Simulation summary

Task: estimate the r2SCAN result for NiGaF₆ in R3̄, No. 148 (remark: doubtful).
Answer: calculated E_gap 0.88 eV

Q: What does r2SCAN give for CuGeF₆ in P1̄, No. 2?
A: The cell length a is 4.829 angstrom, the lattice parameter b is 4.955 angstrom and the length of lattice vector c is 5.164 angstrom.